Simulation summary

Crystal  System  Theory  Remark  ⁶⁷Zn quadrupole coupling C_Q (eQV_zz/h) [MHz]  η$_Q$
gallium zinc oxide (amorphous, 1 Ga per 5 Zn)  Zn atom (bonded to 4 O; 3.84 Å from the defect) at an O vacancy (charge 0; the missing O was bonded to 1 Ga and 2 Zn; nearest metals Zn at 1.6 Å, Zn at 1.6 Å, Ga at 2.4 Å, Zn at 2.7 Å and Zn at 2.8 Å)  DFT-r2SCAN  such values missed their lab check; a learned potential made the glass  14.4  0.20